Computed values

Formula	Symmetry	System	Method	Remark	Fraction of the adsorbate-free film's ballistic conductance along the same lattice direction
Ir	Fm-3m	free-standing (110) slab, 1.09 nm thick,, 8 atomic planes, ordered array of 9.5 H adatoms per nm² on the upper surface, at 300 K, current flow in the [001] direction	DFT (r2SCAN)	not checked against measurements; for the clean film: a lower magnetic state may have been missed; for the clean film: magnetic here, unlike the bulk, perhaps spuriously; for the clean film: functionals differ widely on its moments	0.847
Rh	Fm-3m	free-standing (111) slab, 1.76 nm thick,, 8 atomic planes, ordered array of 8 O adatoms per nm² on the upper surface, at 300 K, current flow in the [1-21] direction	PBEsol on rescaled r2SCAN geometries	not checked against measurements; functionals differ widely on its moments; for the clean film: the relaxation wasn't fully converged	0.902
Mo	Im-3m	free-standing 1.1 nm thick (100) film, 7 atomic layers, with 10.1 H atoms/nm² adsorbed in an ordered layer on the top face, 300 K, current along [011]	DFT (r2SCAN)	not checked against measurements; for the clean film: magnetic here, unlike the bulk, perhaps spuriously; for the clean film: functionals differ widely on its moments	0.951
intermetallic RuAl	Pm-3m	free-standing (110) slab, 1.9 nm thick,, 9 atomic planes, ordered array of 7.9 F adatoms per nm² on the upper surface, at 300 K, current flow in the [001] direction	DFT (r2SCAN)	not checked against measurements; for the clean film: magnetic here, unlike the bulk, perhaps spuriously; for the clean film: functionals differ widely on its moments	0.963